Relaxed structures from a DFT study of Zn on Ga's site at the P core of the 30° Shockley partial in GaP (F-43m)

They can include metastable forms and reference structures, such as a clean host or a free molecule. Learned potentials proposed many of the starting structures, and made any amorphous part.

The defect in the dipole's cell (Ga287P288Zn, charge -1), relaxed in r2SCAN:
576
Lattice="20.6184 -18.908 0.9328 19.5518 18.908 -0.8187 0 0 15.4207" pbc="T T T"
P 12.015 9.049 -0.347
Ga 27.621 9.833 -0.275
P 16.53 5.894 -0.175
Ga 25.438 6.673 -0.196
P 18.738 9.032 -0.157
P 25.41 9.029 -0.2
Ga 14.259 9.825 -0.225
Ga 20.965 9.814 -0.151
P 14.286 12.191 -0.199
P 21.066 2.741 -0.067
Ga 16.582 3.533 -0.111
Ga 23.282 3.529 -0.092
P 23.22 5.887 -0.145
Ga 18.759 6.672 -0.144
P 20.969 12.175 -0.117
Ga 16.529 12.971 -0.127
Ga 23.19 12.96 -0.144
P 23.214 15.319 -0.072
Ga 14.599 0.377 0.045
Ga 21.174 0.383 0.046
P 16.593 15.332 -0.043
Ga 18.835 16.133 -0.018
Ga 25.826 -2.746 0.23
P 12.46 -0.433 0.169
Ga 12.495 -2.776 0.275
P 28.168 -6.668 0.387
P 30.426 -3.447 0.388
Ga 10.317 -6.047 0.454
Ga 30.408 -5.834 0.479
P 10.352 -3.738 0.461
P 8.071 -6.736 0.573
Ga 5.867 -2.784 0.691
Ga 32.695 -2.7 0.825
P 5.899 -0.41 0.82
Ga 3.759 0.424 0.925
P 39.645 -0.407 1.059
Ga 37.442 0.396 1.117
P 32.869 -0.354 1.228
P 4.061 2.772 1.154
Ga 6.338 3.534 1.221
P 6.388 5.902 1.319
Ga 33.164 3.604 1.441
P 33.2 5.953 1.477
Ga 8.644 6.663 1.498
P 9.239 -0.593 1.633
P 10.97 2.69 1.609
P 30.953 2.887 1.608
Ga 28.758 6.731 1.61
P 28.743 9.076 1.632
Ga 10.894 9.861 1.557
Ga 13.172 3.525 1.722
P 13.162 5.895 1.655
P 26.558 5.902 1.723
Ga 15.395 6.678 1.736
P 15.386 9.042 1.716
Ga 24.298 9.811 1.736
P 17.716 2.744 1.839
P 24.404 2.747 1.839
Ga 19.938 3.526 1.849
Ga 26.613 3.54 1.776
P 19.88 5.886 1.791
Ga 22.104 6.669 1.783
P 22.077 9.027 1.773
Ga 17.62 9.821 1.768
P 17.637 12.183 1.803
P 24.293 12.166 1.766
Ga 19.868 12.969 1.821
P 28.887 -0.39 1.882
Ga 24.532 0.388 1.937
P 19.92 15.331 1.902
Ga 22.148 16.13 1.884
P 15.638 -0.398 2.037
P 22.321 -0.404 1.973
Zn 11.317 0.384 2.033
Ga 17.844 0.387 1.993
P 18.012 -16.143 2.12
Ga 20.236 -15.345 2.089
P 20.231 -3.544 2.108
Ga 15.766 -2.753 2.136
Ga 22.454 -2.761 2.11
P 20.298 -12.984 2.164
Ga 15.864 -12.181 2.222
Ga 22.53 -12.199 2.175
P 15.868 -9.826 2.246
P 22.551 -9.836 2.202
Ga 24.788 -9.053 2.246
Ga 18.088 -9.043 2.203
P 18.066 -6.685 2.188
P 24.778 -6.69 2.22
Ga 20.288 -5.902 2.173
P 13.563 -3.554 2.227
P 26.973 -3.535 2.198
Ga 29.205 -2.708 2.239
Ga 30.94 0.629 2.241
Ga 13.61 -5.908 2.265
Ga 27.014 -5.896 2.289
Ga 9.185 -2.861 2.302
P 29.279 -9.861 2.39
Ga 11.418 -9.069 2.372
P 11.404 -6.723 2.401
P 31.533 -6.665 2.442
Ga 6.956 -5.958 2.513
P 6.975 -3.613 2.563
Ga 7.245 0.367 2.612
Ga 33.786 -5.91 2.651
P 33.839 -3.547 2.734
Ga 36.105 -2.777 2.826
P 2.734 -0.408 2.861
Ga 0.538 0.402 2.918
P 36.339 -0.418 3.027
Ga 34.146 0.363 3.125
P 7.504 2.699 3.132
P 34.249 2.754 3.325
Ga 9.792 3.446 3.449
Ga 32.096 6.723 3.425
Ga 29.885 3.697 3.547
P 9.77 5.842 3.461
P 29.857 6.02 3.539
P 12.014 9.045 3.511
Ga 12.01 6.662 3.555
Ga 14.256 9.828 3.631
Ga 27.632 9.837 3.577
P 14.336 2.734 3.691
P 27.726 2.758 3.696
Ga 16.568 3.521 3.744
P 16.523 5.885 3.679
P 23.227 5.89 3.708
Ga 18.754 6.668 3.711
Ga 25.444 6.682 3.656
P 18.739 9.031 3.698
P 25.416 9.039 3.653
Ga 20.967 9.817 3.704
P 14.278 12.196 3.659
P 20.98 12.18 3.737
Ga 16.521 12.971 3.733
Ga 23.206 12.97 3.71
Ga 27.8 0.375 3.826
P 21.071 2.743 3.785
Ga 23.284 3.53 3.761
P 16.576 15.332 3.822
P 23.259 15.334 3.781
Ga 18.816 16.13 3.842
P 19 -0.402 3.91
P 25.604 -0.404 3.903
Ga 14.442 0.376 3.942
Ga 21.204 0.386 3.891
P 21.334 -16.138 4.01
Ga 23.576 -15.343 4.021
Ga 19.109 -2.759 4.027
P 12.223 -0.427 4.048
Ga 16.904 -15.349 4.065
P 16.962 -12.984 4.133
P 23.643 -12.981 4.105
Ga 19.185 -12.196 4.1
P 19.199 -9.833 4.128
Ga 21.428 -9.049 4.126
P 21.41 -6.689 4.109
Ga 16.95 -5.904 4.118
Ga 23.642 -5.908 4.133
P 16.898 -3.548 4.058
P 23.587 -3.549 4.06
Ga 25.816 -2.755 4.092
Ga 25.889 -12.203 4.168
P 25.917 -9.833 4.187
Ga 14.758 -9.048 4.185
P 14.736 -6.696 4.176
P 28.171 -6.665 4.242
P 30.441 -3.443 4.238
Ga 12.444 -2.75 4.155
P 12.546 -9.843 4.268
Ga 28.161 -9.044 4.292
Ga 10.26 -5.89 4.316
Ga 30.413 -5.832 4.332
P 10.222 -3.507 4.322
P 8.062 -6.719 4.427
Ga 5.941 -2.788 4.535
P 6.193 -0.421 4.624
Ga 32.732 -2.732 4.668
Ga 3.951 0.394 4.747
Ga 31.009 0.625 4.722
P 39.58 -0.408 4.932
Ga 37.381 0.398 5.001
P 4.093 2.759 4.999
P 33.06 -0.411 5.073
Ga 6.357 3.525 5.051
P 6.397 5.896 5.162
Ga 33.185 3.609 5.276
P 33.208 5.957 5.333
Ga 8.646 6.665 5.346
P 30.988 2.871 5.425
Ga 10.894 9.862 5.411
P 10.942 2.663 5.496
P 13.147 5.872 5.514
Ga 28.753 6.738 5.49
P 28.741 9.081 5.495
Ga 13.186 3.498 5.588
Ga 26.604 3.544 5.612
P 19.883 5.887 5.645
P 26.554 5.905 5.578
Ga 15.387 6.664 5.59
Ga 22.106 6.668 5.635
P 15.381 9.031 5.568
P 22.077 9.027 5.628
Ga 17.618 9.814 5.622
Ga 24.298 9.808 5.592
P 24.29 12.164 5.626
P 29.065 -0.34 5.727
P 17.723 2.745 5.688
P 24.397 2.747 5.695
Ga 19.944 3.527 5.701
P 17.639 12.177 5.654
Ga 19.87 12.968 5.672
P 19.926 15.33 5.747
Ga 22.155 16.135 5.723
P 15.675 -0.406 5.833
P 22.299 -0.406 5.843
Ga 17.873 0.388 5.815
Ga 24.501 0.388 5.817
Ga 20.225 -15.343 5.947
P 17.998 -16.141 5.979
P 20.293 -12.982 6.02
Ga 22.525 -12.192 6.031
P 18.065 -6.686 6.048
Ga 20.288 -5.904 6.031
P 20.229 -3.546 5.969
Ga 15.776 -2.762 5.976
Ga 22.45 -2.762 5.969
Ga 11.208 0.347 6.038
Ga 15.869 -12.179 6.076
P 15.869 -9.824 6.105
P 22.551 -9.829 6.057
Ga 18.089 -9.043 6.061
Ga 24.789 -9.047 6.102
P 24.785 -6.682 6.075
Ga 13.618 -5.926 6.108
Ga 27.024 -5.884 6.143
P 13.577 -3.575 6.052
P 26.995 -3.517 6.05
Ga 29.233 -2.676 6.087
P 29.28 -9.86 6.245
Ga 11.418 -9.075 6.195
P 11.407 -6.729 6.191
P 31.53 -6.664 6.299
Ga 6.953 -5.968 6.378
Ga 9.166 -2.885 6.372
Ga 33.781 -5.908 6.516
P 6.954 -3.623 6.457
P 33.827 -3.544 6.613
P 2.768 -0.401 6.648
Ga 36.088 -2.766 6.693
Ga 0.565 0.402 6.723
Ga 7.094 0.403 6.678
P 36.269 -0.402 6.925
Ga 34.059 0.421 7.047
P 7.465 2.735 7.008
P 9.17 -0.594 7.063
P 34.236 2.786 7.192
Ga 9.765 3.457 7.338
P 9.765 5.845 7.314
Ga 32.089 6.729 7.278
Ga 29.892 3.593 7.382
P 29.873 5.952 7.385
Ga 12.009 6.663 7.413
P 12.014 9.044 7.365
Ga 27.621 9.832 7.435
P 27.708 2.774 7.542
P 16.53 5.894 7.534
Ga 25.438 6.673 7.514
P 25.411 9.03 7.51
Ga 14.259 9.822 7.485
P 14.285 12.189 7.511
Ga 27.878 0.421 7.619
P 14.37 2.738 7.552
P 21.067 2.741 7.642
Ga 16.592 3.535 7.597
Ga 23.283 3.529 7.618
P 23.221 5.888 7.565
Ga 18.761 6.672 7.566
P 18.738 9.032 7.553
Ga 20.966 9.814 7.559
P 20.969 12.175 7.593
Ga 16.528 12.969 7.584
Ga 23.191 12.96 7.566
P 23.214 15.319 7.638
P 25.665 -0.392 7.729
P 16.593 15.331 7.667
Ga 18.835 16.133 7.692
P 18.967 -0.401 7.776
Ga 14.629 0.391 7.766
Ga 21.179 0.383 7.756
P 21.342 -16.139 7.856
Ga 16.904 -15.345 7.927
Ga 23.584 -15.346 7.863
P 16.885 -3.545 7.917
P 23.597 -3.543 7.913
Ga 19.1 -2.758 7.884
Ga 25.826 -2.745 7.939
P 12.475 -0.444 7.871
P 16.962 -12.982 7.99
P 23.646 -12.984 7.952
Ga 19.185 -12.195 7.957
Ga 25.892 -12.212 8.016
P 19.203 -9.834 7.984
P 25.917 -9.84 8.04
Ga 14.749 -9.05 8.042
Ga 21.43 -9.048 7.983
P 14.725 -6.694 8.037
P 21.417 -6.687 7.963
Ga 16.942 -5.903 7.975
Ga 23.647 -5.903 7.986
Ga 12.499 -2.808 7.994
P 12.526 -9.824 8.123
Ga 28.16 -9.048 8.147
P 28.167 -6.668 8.099
P 30.426 -3.447 8.098
Ga 10.319 -6.056 8.163
Ga 30.408 -5.835 8.19
P 10.349 -3.743 8.169
P 8.071 -6.736 8.282
Ga 5.869 -2.789 8.398
Ga 32.694 -2.701 8.536
P 5.913 -0.412 8.53
Ga 3.765 0.422 8.637
P 39.645 -0.407 8.769
Ga 37.442 0.395 8.827
P 32.868 -0.355 8.938
P 4.062 2.772 8.865
Ga 6.337 3.538 8.928
P 6.386 5.903 9.028
Ga 33.164 3.604 9.151
P 33.2 5.953 9.187
Ga 8.643 6.658 9.209
P 9.219 -0.603 9.328
P 10.984 2.694 9.337
P 30.952 2.887 9.319
Ga 28.758 6.731 9.321
P 28.743 9.076 9.342
Ga 10.894 9.859 9.268
Ga 13.212 3.524 9.442
P 13.159 5.889 9.367
P 26.559 5.902 9.433
Ga 15.397 6.674 9.447
P 15.384 9.038 9.426
Ga 24.3 9.812 9.447
P 24.404 2.747 9.549
Ga 26.613 3.54 9.486
P 19.882 5.887 9.502
Ga 22.106 6.67 9.493
P 22.079 9.029 9.483
Ga 17.62 9.819 9.479
P 17.637 12.182 9.513
P 24.296 12.17 9.476
Ga 19.868 12.969 9.531
P 28.887 -0.39 9.592
Ga 24.535 0.388 9.647
P 17.721 2.745 9.55
Ga 19.944 3.528 9.559
P 19.92 15.33 9.612
Ga 22.148 16.13 9.594
P 15.652 -0.401 9.748
P 22.325 -0.404 9.683
Ga 11.311 0.37 9.719
Ga 17.86 0.389 9.704
P 18.012 -16.143 9.831
Ga 20.236 -15.346 9.799
P 20.235 -3.545 9.819
Ga 15.778 -2.759 9.847
Ga 22.457 -2.761 9.82
P 20.297 -12.984 9.874
Ga 15.864 -12.184 9.932
Ga 22.53 -12.199 9.885
P 22.55 -9.836 9.913
Ga 18.089 -9.045 9.914
P 18.068 -6.688 9.899
P 24.778 -6.69 9.93
Ga 20.291 -5.903 9.883
P 13.574 -3.563 9.94
P 26.972 -3.534 9.909
Ga 29.205 -2.708 9.949
P 15.869 -9.829 9.956
Ga 24.787 -9.053 9.955
Ga 13.614 -5.921 9.977
Ga 27.014 -5.895 9.999
Ga 9.196 -2.889 10.022
Ga 30.94 0.629 9.951
P 29.279 -9.865 10.101
Ga 11.419 -9.072 10.083
P 11.405 -6.724 10.112
P 31.533 -6.667 10.152
Ga 6.959 -5.958 10.224
P 6.977 -3.607 10.274
Ga 7.219 0.389 10.341
Ga 33.785 -5.912 10.361
P 33.839 -3.548 10.445
Ga 36.104 -2.778 10.536
P 2.735 -0.408 10.57
Ga 0.538 0.402 10.627
P 36.338 -0.418 10.737
Ga 34.145 0.363 10.835
P 7.503 2.71 10.845
P 34.248 2.754 11.036
Ga 32.097 6.723 11.135
Ga 9.789 3.438 11.199
P 9.774 5.834 11.169
P 29.857 6.02 11.249
P 12.014 9.043 11.221
Ga 29.885 3.697 11.258
Ga 12.012 6.66 11.272
Ga 14.256 9.826 11.342
Ga 27.633 9.837 11.288
P 14.347 2.739 11.414
P 27.726 2.758 11.407
P 16.525 5.887 11.391
P 23.228 5.891 11.419
Ga 18.757 6.669 11.422
Ga 25.445 6.683 11.366
P 18.739 9.032 11.408
P 25.417 9.04 11.364
Ga 20.968 9.817 11.415
P 14.278 12.195 11.369
P 20.98 12.18 11.447
Ga 16.52 12.97 11.443
Ga 23.206 12.97 11.421
Ga 27.801 0.375 11.536
P 21.073 2.744 11.496
Ga 16.583 3.524 11.459
Ga 23.286 3.531 11.471
P 16.576 15.332 11.532
P 23.259 15.335 11.491
P 19.007 -0.403 11.621
P 25.605 -0.404 11.614
Ga 14.47 0.386 11.647
Ga 21.21 0.386 11.601
Ga 18.815 16.13 11.552
P 21.335 -16.138 11.721
Ga 23.576 -15.342 11.733
Ga 19.114 -2.76 11.737
Ga 16.904 -15.349 11.775
P 16.962 -12.985 11.844
P 23.642 -12.981 11.815
Ga 19.185 -12.196 11.81
P 19.2 -9.834 11.839
Ga 21.428 -9.05 11.837
P 21.411 -6.689 11.82
Ga 16.954 -5.907 11.828
Ga 23.643 -5.908 11.843
P 16.903 -3.551 11.77
P 23.587 -3.549 11.771
Ga 25.816 -2.754 11.803
P 12.227 -0.414 11.762
Ga 25.887 -12.202 11.879
P 25.916 -9.833 11.896
Ga 14.76 -9.052 11.895
P 14.74 -6.701 11.887
P 30.441 -3.443 11.948
Ga 12.442 -2.767 11.856
P 12.546 -9.844 11.979
Ga 28.16 -9.043 12.001
P 28.171 -6.664 11.951
Ga 10.263 -5.895 12.029
Ga 30.413 -5.831 12.042
P 10.222 -3.507 12.043
P 8.063 -6.718 12.138
Ga 5.941 -2.787 12.251
P 6.189 -0.42 12.344
Ga 32.731 -2.732 12.378
Ga 31.009 0.625 12.432
Ga 3.946 0.396 12.46
P 39.579 -0.408 12.64
Ga 37.38 0.398 12.71
P 4.093 2.76 12.71
P 33.06 -0.411 12.783
Ga 6.355 3.528 12.776
P 6.396 5.899 12.871
Ga 33.185 3.61 12.987
P 33.208 5.957 13.044
P 30.988 2.871 13.136
Ga 8.646 6.667 13.057
Ga 10.894 9.863 13.121
P 10.939 2.667 13.224
P 13.147 5.873 13.228
Ga 28.753 6.739 13.2
P 28.741 9.081 13.206
Ga 13.187 3.498 13.312
Ga 26.604 3.544 13.323
P 26.554 5.906 13.289
Ga 15.388 6.664 13.304
Ga 22.106 6.669 13.346
P 15.381 9.032 13.279
P 22.077 9.027 13.338
Ga 17.618 9.814 13.333
Ga 24.298 9.808 13.303
P 24.29 12.163 13.337
P 29.065 -0.34 13.438
P 17.726 2.746 13.403
P 24.397 2.747 13.406
Ga 19.946 3.528 13.413
P 19.884 5.887 13.356
P 17.639 12.177 13.364
Ga 19.87 12.968 13.382
Ga 22.153 16.136 13.434
P 15.677 -0.406 13.54
Ga 17.874 0.389 13.521
Ga 24.501 0.388 13.528
P 19.925 15.33 13.456
P 22.3 -0.406 13.556
P 17.998 -16.141 13.69
Ga 20.225 -15.343 13.657
P 20.293 -12.981 13.731
Ga 22.525 -12.191 13.742
Ga 20.288 -5.904 13.742
P 20.229 -3.546 13.681
Ga 15.775 -2.762 13.683
Ga 22.451 -2.762 13.68
Ga 15.869 -12.179 13.787
P 15.869 -9.824 13.817
P 22.551 -9.829 13.768
Ga 18.089 -9.043 13.772
Ga 24.789 -9.047 13.813
P 18.065 -6.685 13.76
P 24.786 -6.682 13.785
Ga 13.618 -5.923 13.814
P 13.576 -3.572 13.758
P 26.995 -3.517 13.761
Ga 29.234 -2.676 13.797
Ga 11.185 0.353 13.79
Ga 11.419 -9.074 13.905
P 11.408 -6.729 13.904
Ga 27.024 -5.884 13.853
P 29.28 -9.859 13.951
P 31.53 -6.663 14.008
Ga 6.952 -5.968 14.092
Ga 9.159 -2.876 14.097
Ga 33.781 -5.908 14.226
P 6.952 -3.624 14.169
P 33.827 -3.544 14.323
Ga 36.089 -2.766 14.403
P 2.762 -0.401 14.357
Ga 0.561 0.403 14.432
Ga 7.092 0.408 14.399
P 36.269 -0.402 14.635
P 7.472 2.741 14.722
P 9.153 -0.598 14.792
Ga 34.059 0.421 14.758
P 34.236 2.786 14.902
P 9.763 5.859 15.019
Ga 32.089 6.729 14.989
Ga 9.777 3.473 15.084
Ga 29.892 3.594 15.093
P 29.873 5.952 15.096
Ga 12.007 6.669 15.127
Ga 27.878 0.421 15.33
P 14.365 2.735 15.267
P 27.708 2.774 15.252
P 25.665 -0.392 15.441
P 18.961 -0.4 15.487
P 21.341 -16.139 15.566
Ga 16.904 -15.344 15.638
Ga 23.583 -15.345 15.576
P 16.88 -3.542 15.628
P 23.596 -3.543 15.624
Ga 19.095 -2.757 15.594
P 16.962 -12.982 15.701
P 23.646 -12.983 15.662
Ga 19.185 -12.194 15.668
Ga 25.894 -12.212 15.729
P 19.203 -9.833 15.695
Ga 21.43 -9.048 15.694
P 14.722 -6.689 15.747
P 21.416 -6.687 15.675
Ga 16.939 -5.9 15.685
Ga 23.647 -5.903 15.697
P 12.526 -9.823 15.834
P 25.918 -9.84 15.75
Ga 14.747 -9.045 15.752
Ga 28.16 -9.048 15.856
